At the r²SCAN level, TiRu2MoN4 [P3m1] shows an E_f of -0.21 eV/atom.

At the rev-vdW-DF2 level, InGa₃AlAs₅ [R3m] shows an E_f of -0.31 eV/atom.

At the GGA-PBEsol level, Sc₂RuPd [P4/mmm] shows an E_f of -0.80 eV/atom.

According to r²SCAN, Mg6ZnO7 [I4/mmm] has an E_f of -2.83 eV/atom.

According to PET-MAD-S 1.6 (machine-learned potential), Y₃Sc₃RhSi₂ [P-62m] has an E_f of -0.74 eV/atom.

At the MACE-MPA-0 (machine-learned potential) level, Pb₂HgSeS₂ [C2/c] shows an E_f of -0.38 eV/atom.

According to PET-OMat-S+D3(BJ) (machine-learned potential), KMg3ZnPAs2 [Pmm2] has an E_f of -0.55 eV/atom.

At the SevenNet-0 (machine-learned potential) level, BaSrCdTeO₆ [Cm] shows an E_f of -1.97 eV/atom.